Simulation summary

## N on O's site with added H near the interface of amorphous SiO2 on amorphous InGaZnO4 (model 2), 6.4 Å into the amorphous InGaZnO4 from interface 1
DFT (r2SCAN) results
remark: one site in one model; one charge is only metastable; the glass itself may hold the carrier; includes a wider rearrangement of the stack; an unsure charge correction; its depth differs with its charge; the same calculation in HSE06 missed its lab check
(+6/+5) charge transition level above the VBM of amorphous InGaZnO4: -0.09 eV

## Ga vacancy near the a-HfO2/a-InGaZnO4 heterojunction, 1.0 Å into the amorphous InGaZnO4 from interface 1
HISS results
remark: one site in one model; includes a wider rearrangement of the stack; an unsure charge correction; a broken-symmetry spin state; the same calculation in HSE06 missed its lab check
(+4/0) charge transition level above the VBM of amorphous InGaZnO4: 1.79 eV

## oxygen-vacancy–nitrogen complex near the interface of an amorphous Al2O3 film on amorphous InGaZnO4, 1.5 Å into the amorphous InGaZnO4 from interface 1
hybrid DFT (HSE06) results
remark: one site in one model; the glass itself may hold the carrier; the defect moves or rebonds away from this site; this method missed its lab check
(+4/+1) charge transition level above the VBM of amorphous InGaZnO4: 1.93 eV